Simulation summary

When ordered InSb₀.₅As₀.₅ (space group #115) is calculated with WC (remark: doubtful: it includes the strain energy of another functional's geometry), the InAs–InSb mixing energy (F4̄3m endmembers as reference) is 21.21 meV per atom. When ordered InSb₀.₂₅As₀.₇₅ (space group #215) is calculated with PBE (remark: doubtful: it includes the strain energy of another functional's geometry), the InAs–InSb mixing energy (F4̄3m endmembers as reference) is 16.71 meV per atom.